Q: What does DFT (r2SCAN) give for Rb$_2$Ni$_3$Se$_4$ (Fddd)?
A: The Ni–Se nearest-neighbor distance is 2.32 Å and the Rb–Se nearest-neighbor distance is 3.55 Å.

Q: What does DFT (r2SCAN) give for ErSeF (Pnma)?
A: The Er–F nearest-neighbor distance is 2.23 Å and the Er–Se nearest-neighbor distance is 2.80 Å.

Task: estimate the r2SCAN+rVV10 result for Th$_2$RuBr$_2$ (R$\bar{3}$m).
Answer: Th–Ru nearest-neighbor distance 2.82 Å and Th–Br nearest-neighbor distance 3.15 Å

Task: estimate the DFT (r2SCAN) result for Sc$_3$RuIn$_3$Si$_2$ (P$\bar{6}$2m).
Answer: In–Si nearest-neighbor distance 2.67 Å, Ru–In nearest-neighbor distance 2.72 Å and Sc–Ru nearest-neighbor distance 2.85 Å

Task: estimate the DFT (r2SCAN) result for GdRuSi (P4/nmm).
Answer: Ru–Si nearest-neighbor distance 2.41 Å and Gd–Ru nearest-neighbor distance 3.01 Å

Task: estimate the DFT (r2SCAN) result for SrLaNb2O8 (I-4).
Answer: Nb–O nearest-neighbor distance 1.86 Å, La–O nearest-neighbor distance 2.50 Å and Sr–O nearest-neighbor distance 2.55 Å

Q: What does DFT (r2SCAN) give for PtGe$_2$ (Pnnm)?
A: The Ge–Ge nearest-neighbor distance is 2.50 Å and the Pt–Ge nearest-neighbor distance is 2.52 Å.

Task: estimate the DFT (r2SCAN) result for La$_2$YRh$_4$Sb$_3$ (P$\bar{4}$m2).
Answer: Rh–Sb nearest-neighbor distance 2.57 Å, Y–Rh nearest-neighbor distance 2.75 Å and La–Sb nearest-neighbor distance 3.36 Å

Task: estimate the DFT (r2SCAN) result for Ta4C2N (R-3m).
Answer: Ta–C nearest-neighbor distance 2.16 Å and Ta–N nearest-neighbor distance 2.27 Å

Task: estimate the DFT (r2SCAN) result for NaY$_3$SiS$_7$ (P6$_3$).
Answer: Si–S nearest-neighbor distance 2.11 Å, Na–S nearest-neighbor distance 2.68 Å and Y–S nearest-neighbor distance 2.78 Å

Q: What does r2SCAN+rVV10 give for Pd(SO$_4$)$_2$·2H$_2$O (P2$_1$/c)?
A: The H–O nearest-neighbor distance is 1.00 Å, the S–O nearest-neighbor distance is 1.44 Å and the Pd–O nearest-neighbor distance is 1.99 Å.

Q: What does DFT (r2SCAN) give for Zr$_2$S (P$\bar{3}$m1)?
A: The Zr–S nearest-neighbor distance is 2.59 Å.